Calculated properties

Crystal  Space group  Case  Functional  Remark  Density of states within about 0.4 eV of the Fermi level [states/eV per atom]
TiNbCo4Al2  P-4m2  -  PBEsol  -  0.834
Ba2Pt4Ga3Sn  P-4m2  -  vdW-DF-C09  -  0.486
B2 PdAl  -  -  r2SCAN  doubtful  0.324
V5BGe3  P63/mcm  Pb_{Ge}, 16.7% Pb  LDA  -  0.807
Bi2Pd  Pa-3  Pd_{Bi} (q = 0), 24-atom cell  MVS  -  0.464
NiCuSn2  P-3m1  -  r²SCAN+SOC  -  0.395
YB2C  Pbam  P substituting for B (next to 1 B and 2 C), 1 in 16  BEEF-vdW  -  0.224
Ti2MoC2Si  P-6m2  B_{C} (next to 3 Mo and 3 Ti), 1 in 16  r²SCAN+D3(BJ)-ATM  doubtful: the cells may differ in a second way, such as a distortion that only some of them made, so their differences needn't come from the stated change  0.375